* amorphous Ga-Zn oxide (Ga:Zn = 1:5), O atom (bonded to 1 Ga and 2 Zn; 3.04 Å from the defect) at an O vacancy (charge +2; the missing O was bonded to 1 Ga and 3 Zn; nearest metals Zn at 2.3 Å, Zn at 2.4 Å, Zn at 2.5 Å, Ga at 3.1 Å and Zn at 3.4 Å): HSE06 on r2SCAN geometries (remark: such values missed their lab check; a learned potential made the glass; includes a lasting rearrangement of the glass) ¹⁷O quadrupolar coupling constant C_Q -5.07 MHz
* SiF3CH3 adsorbed on the Si-terminated Mo5Si3(110) surface: RPBE//rev-vdW-DF2 (remark: the same calculation in rev-vdW-DF2 missed its lab check) Ead (negative = bound) 0.11 eV, E_form using CH4, SiH4, HF and H2 gases as references -3.26 eV
* diamond cubic Si in Fd-3m, sulfur–tin complex (S_Si–Sn_Si), most stable configuration of each charge state: DFT-HSE06 CTL (+1/0) referenced to the valence band edge, cell volume changed hydrostatically by -1.5% 0.930 eV, CTL (+1/0) referenced to the valence band edge, cell volume changed hydrostatically by +1.5% 0.955 eV, charge transition level ε(+1/0) relative to the VBM at -2% biaxial strain in the (001) plane, most favorable defect orientation 0.789 eV, charge transition level ε(+1/0) relative to the VBM at +2% biaxial strain in the (001) plane, most favorable defect orientation 0.757 eV, thermodynamic transition level (+1/0) relative to the valence band maximum, uniaxial stress along [110] giving -1% strain, energetically preferred orientation 0.855 eV, thermodynamic transition level (+1/0) relative to the valence band maximum, uniaxial stress along [110] giving +1% strain, energetically preferred orientation 0.894 eV
* 4H-SiC in P63mc, arsenic–magnesium complex (As_Si–Mg_Si), 4H polytype, charge -1, on the Si site with 4 C at 1.88 to 1.89 Å, atom: C with 2 Si at 1.83 to 1.84 Å, 1 As at 1.85 Å and 1 Mg at 2.09 Å, 1.8 Å from the defect: HSE06 ΔSCF on r2SCAN geometries (remark: such values missed their lab check) C 1s BE shift referenced to the same crystallographic site in the pristine host -0.81 eV, ΔEB(C 1s) relative to the perfect-crystal C site average -0.83 eV
* a single Fe adatom on monolayer h-BN: rev-vdW-DF2 (remark: the same calculation in r2SCAN+rVV10 missed its lab check on barriers; a closer site of lower spin may have been missed) Ea for hopping along the fast-diffusion direction 0.030 eV
* TaSi2 in P6222, vacancy-mediated cadmium diffusion, Si-site substitutional–vacancy pair, vacancy also on the Si site: DFT-r2SCAN (remark: this method missed its lab check) activation energy of diffusion at a fixed vacancy concentration 0.81 eV
* Pt diffusion in bulk hcp Ru: DFT-r2SCAN (remark: this method missed its lab check) Ea (diffusion, incl. any defect formation) 5.03 eV
* non-crystalline In-Ga oxide of metal composition In:Ga = 3:1, O atom (neighbours In at 2.10 Å (which has 4 O), In at 2.17 Å (4 O), In at 2.18 Å (6 O), In at 2.25 Å (7 O); 2.7 Å from the defect) at an O vacancy (charge 0; the missing O was bonded to 4 In; nearest metals In at 1.7 Å, In at 2.2 Å, In at 2.4 Å, In at 2.8 Å and In at 3.3 Å), broadened by 1 eV, energy scale aligned to the experimental peak of ZnO: r2SCAN with a full core hole (remark: such values missed their lab check; a learned potential made the glass; it may ionize in a larger cell) O K-edge onset energy (σ = 0.25 Mb) 531.17 eV, O K-edge XAS centroid (528–548 eV) 538.34 eV, E_peak (O K-edge XAS, peak 1 of 3) 533.6 eV, O K-edge absorption peak energy (2nd of 3 peaks) 538.1 eV, E_peak (O K-edge absorption, peak 3 of 3) 542.0 eV
* MoN in Pnma, interstitial chlorine atom, another low-energy configuration, substitutional Cl on the N sublattice with the ejected N left off-lattice, Cl with 6 Mo and 8 N neighbors and 0.10 Å from the closest N site of the perfect crystal: RPBE on rescaled r2SCAN geometries (remark: not checked against measurements; the small cell strains the interstitial, raising its energy) ΔE without ZPE vs. the lowest-energy r2SCAN site (Cl next to 6 Mo and 7 N, host N off-lattice) 0.36 eV
* Mo2C in Pbcn, ζ-Fe2N-type structure, axes a < c < b, in tension along [100], other stresses relaxed: DFT-r2SCAN true stress in tension at 13.8% strain 23.7 GPa, true stress in tension at 15% strain 23.4 GPa, true stress in tension at 15.3% strain 21.5 GPa, true stress in tension at 15.6% strain 20.3 GPa, true stress in tension at 16.2% strain 20.4 GPa, true stress in tension at 17.5% strain 20.7 GPa
* a-In2O3, H atom (neighbours In at 1.79 Å (which has 5 O); nearest O at 2.58 and 2.81 Å; H at 2.29 Å) at an O vacancy holding two H (charge 0; as two H on metals; the missing O was bonded to 3 In; nearest metals In at 2.2 Å, In at 2.3 Å, In at 2.4 Å, In at 3.2 Å and In at 3.2 Å): LAK on r2SCAN geometries (remark: such values missed their lab check, which had only other elements; a learned potential made the glass) ²H C_Q 0.055 MHz, EFG asymmetry parameter η 0.15
* amorphous In-Ga-Zn oxide (In:Ga:Zn = 5:1:3), In atom (with a share of the trapped electrons; neighbours O at 2.11, 2.19, 2.20 and 2.22 Å; nearest metal In at 2.96 Å; 1.9 Å from the defect) at an O vacancy (charge 0; the missing O was bonded to 4 In; nearest metals In at 1.8 Å, In at 1.9 Å, In at 1.9 Å, In at 3.6 Å and In at 3.7 Å): LAK on r2SCAN geometries (remark: such values missed their lab check, which had only other elements; a learned potential made the glass) ¹¹⁵In quadrupolar coupling constant C_Q 237 MHz, EFG asymmetry parameter η 0.76
* GeO2 on (001) germanium, Ge atom (bonded to 3 Ge at 2.46 to 2.52 Å; 0.0 Å from the defect's centre; 0.6 Å into the Ge from the interface) at a Ge dangling bond (backed by three Ge) (charge -1; 0.6 Å into the Ge from the interface) in a stack: r2SCAN ΔSCF on HSE06 geometries (remark: atoms' shifts narrowly missed their lab check; one small model of the interface) binding-energy shift of the Ge 2p photoemission line from its mean position in the defect-free Ge interior -1.08 eV
* hydroxylated (001) surface of anatase TiO2 with 4.7 terminal OH groups per nm², O atom (in CH3O3S; bonded to S; accepting an H bond from O) of reacted MeSO3H (split into CH3O3S (on Ti) and H (on O)), adsorbate coverage of 0.78 per nm²: PBEsol ΔSCF on r2SCAN+rVV10 geometries (remark: not checked against measurements; the real surface's full reconstruction is left out; other products may be lower) O 1s core-electron binding energy (CEBE) shift referenced to O attached to S in an isolated CH3SO3H molecule -0.80 eV
* Si-O bond cleavage in Si(GeH3)3-OH by OH⁻(aq), with Si(GeH3)3-OH as a model cluster for SiGe, 3 additional explicit water molecules, 1 M etchant, associative mechanism: ωB97M-V/C-PCM//B3LYP-D4 (remark: this method missed its lab check) Gibbs free energy barrier at 25 °C (largest rise from the reactants or any preceding minimum) 50.9 kJ/mol, per-bond log10 TST rate (rate in s⁻¹) for 1 M etchant at T = 25 °C 3.9
* amorphous In-Ga-Zn oxide (In:Ga:Zn = 1:3:2), O atom (bonded to 1 In and 2 Ga; 3.69 Å from the defect) at an O vacancy holding one H (charge +1; as H on metal; the missing O was bonded to 2 Ga and 1 Zn; nearest metals Ga at 1.8 Å, Zn at 2.0 Å, Ga at 2.8 Å, Zn at 3.3 Å and Ga at 3.5 Å): LAK on r2SCAN geometries (remark: such values missed their lab check; a learned potential made the glass; includes a lasting rearrangement of the glass) ¹⁷O quadrupolar coupling constant C_Q 4.91 MHz
* rearranged form of fluorinated wurtzite ZnO(10-10), with F, after adsorbing 6.0 HF per nm², reaction HF(g) → HF(surface, split or whole), 1.34 nm² cell: RPBE//r2SCAN+rVV10 (remark: not checked against measurements; a rebuilt layer, which a real surface needn't reach) avg. reaction energy, zero to current coverage -0.33 eV, coverage-averaged reaction energy, 4.5 nm⁻² → this coverage -0.76 eV
* Si_Ti-doped TiO2 anatase (I41/amd) at 6.25% Ti-site occupancy (1.8×10^21 cm^-3), periodic impurity array (q = 0), undoped r2SCAN latt. params., site sym. -42m: DFT-r2SCAN (remark: not checked against measurements) mean NN distance dNN of Si 1.818 Å, minimum nearest-neighbor bond length d_min of Si 1.777 Å, length of the longest bond between silicon and its nearest neighbours 1.839 Å, off-centre displacement of silicon 0.00 Å, mean NN distance dNN of the replaced atom (undoped host) 1.951 Å
* pre-reaction complex of the gas-phase protolysis MoCl3F + HF → MoCl2F2 + HCl, S = 1: ωB97X-D3(BJ) ΔS with respect to the free reactants at 298 K and 1 bar -117.3 J/(mol K), net Hirshfeld charge on the first reactant moiety -0.12 e, net spin population on the first reactant fragment 1.99
* NiSi(010) (clean surface, Pnma indexing, b = shortest axis), surface Ni atom (bonded to 4 Si, and to Cl and W of the adsorbate; 0.2 Å above the adsorbate-free surface's top heavy atom) beside intact adsorbed WCl5, adsorbate coverage of 0.89 per nm²: r2SCAN ΔSCF on r2SCAN+rVV10 geometries (remark: its lab check passed, but had no case like this; the thin slab distorts; the surface is metastable, as it has a lower form; its calibration, in a metal, may not carry over; at best metastable, as a reacted form is lower) EB(Ni 2p3/2) (EF = 0, calibrated to one experimental line) 852.93 eV
* F-43m AlSb with [C_Al] = 1.1×10²¹ cm⁻³ (6.25% of Al sites), neutral dopants in a periodic supercell, lattice constants fixed at the undoped r2SCAN+rVV10 values, without SOC: LAK on r2SCAN geometries (remark: not checked against measurements) computed change in the gap between the host-like VBM and CBM on doping -0.004 eV
* La2Si2O7 (amorphous), one H2O molecule, at one cell's bottleneck, in a ring of 2 La, 4 Si and 6 O atoms, centred 1.7 Å from the nearest atom of the undisturbed glass, closest contact H to O 1.52 Å: PBE0-D3(BJ) on r2SCAN+rVV10 geometries (remark: not checked against measurements; a learned potential made the glass; for the intact gas, which may also react with the glass; a lower path may be missing; the energy may include a settling of the glass; a lower site may be missing) activation energy for diffusion, from the most stable site to the top of the easiest path through the glass 1.92 eV
* first intermediate species in the splitting of the V–O linkage of VO(OH)2–OVO(OH)2 (a molecular cluster model of V2O5) by HF attack in water, 3 further explicit waters, etchant at 1 mol/L, a path on which the metal first binds the new group; at this point: with the bond whole and a new group other than water on the metal: ωB97M-V/SMD//B3LYP-D4 Wiberg bond order (WBO) of the vanadium–oxygen bond to the leaving group 0.72, q_IAO(central V) 1.49 e, leaving O atom charge (IAO) -0.76 e, Wiberg bond index of the newly formed V–F bond 0.66
* the aqueous cleavage of the Al-N bond of AlF2(H2O)-NHAl(OH)2(H2O) (a cluster model of AlN) by H2O2 (keeping its O-O bond), 3 further explicit waters, etchant at 1 mol/L, a path on which the metal first binds the new group: ωB97M-V/SMD//B3LYP-D4 (remark: this method missed its lab check; includes the metal's uptake of water; the metal may hold too few waters; forms with a further bridge, which can be much lower, were left out) electronic energy of the reactant complex relative to the isolated reactants -103.9 kJ/mol, electronic energy of the Al–O bond-forming first transition state with respect to the separated reactants -66.8 kJ/mol, reaction intermediate electronic energy (bond not yet cleaved, incoming non-water group coordinated to the metal, zero at infinitely separated reactants) -87.5 kJ/mol, electronic energy of the second transition state (Al–N bond breaking with hydrogen transfer) with respect to the isolated reactants -20.0 kJ/mol, electronic energy change from the isolated reactants to the product complex -126.4 kJ/mol